Computed values

[optB88-vdW] Zr2PtAu3 (P4mm), Mo substituting for Zr (next to 6 Au and 4 Pt), 1 in 8 (remark: doubtful: it includes the strain energy of another functional's geometry): energy of substitution = 3.25 eV
[LDA] Mo3Al2C (P4132), Ge substituting for C, 1 in 4 (remark: doubtful: it includes the strain energy of another functional's geometry): energy of substitution = 1.97 eV
[r2SCAN] LiNi2Si (Fm-3m), Sb substituting for Si, 1 in 8: energy of substitution = 1.19 eV
[PET-OMat-S (machine-learned potential)] Pd1 Tl2 (I4/mcm), Pd-site Pt, 1 out of 8: energy of substitution = 0.21 eV